Crystal & Symmetry & System & Method & Remark & Result \\
\hline
trigonal HfSn$_2$Pt$_2$S$_{10}$ & P3m1 & Sb at the Sn position (site 1 of 2), substituted fraction x = 1/6 & optB88-vdW & doubtful: it includes the strain energy of another functional's geometry & energy of substitution 0.88 eV \\
Zr4IrGa & I422 & - & r²SCAN & - & DOS within ~0.4 eV of E$_F$ 0.980 states/eV per atom \\
γ-MoC & P-6m2 & Co substituting for Mo, 1 in 18 & PET-OMat-S (machine-learned potential) & - & energy of substitution 2.37 eV \\
Cr4NiGaS8 & I-4m2 & Bi substituting for S (next to 3 Cr and 1 Ni), 1 in 16 & r²SCAN & doubtful: it includes the strain energy of another functional's geometry & energy of substitution 2.82 eV \\
tetragonal ordered Mg$_{0.5}$Cd$_{0.5}$Se & I$\bar{4}$2d & - & PBEsol & - & atomic volume 27.1 Å3/atom \\
monoclinic BaAu$_8$Cu$_4$ & C2/m & In at the Au position (14-fold site), substituted fraction x = 1/16 & PBEsol & - & energy of substitution -0.18 eV \\
hexagonal Hf$_3$Zr$_3$In & P6$_3$/m & neutral B in an interstitial position, 28-site supercell, all Δμ = 0 relative to the elemental phases & r²SCAN+SOC & doubtful: it includes the strain energy of another functional's geometry & energy of formation -1.01 eV \\
monoclinic MgLa$_2$Pt$_2$Al$_3$ & Cm & (010) surface, film thickness 10.8 Å & HSE06 & - & DOS within ~0.2 eV of E$_F$ 0.499 states/eV per atom \\
orthorhombic MnCoB$_2$ & Pmc2$_1$ & - & r²SCAN & - & atomic volume 8.0 Å3/atom \\
monoclinic Ba$_2$SiO$_2$S$_2$ & P2$_1$/m & (010) surface, film thickness 6.1 Å & r²SCAN & - & E$_{surf}$ 0.47 J m⁻² \\
Y3Sb2Se & P-3m1 & (11-20) surface, 8.5 Å film & r²SCAN & - & DOS within ~0.2 eV of E$_F$ 0.435 states/eV per atom \\
orthorhombic Nb$_3$N & Pnma & - & PET-MAD-S 1.6 (machine-learned potential) & - & enthalpy of formation -0.70 eV atom⁻¹ \\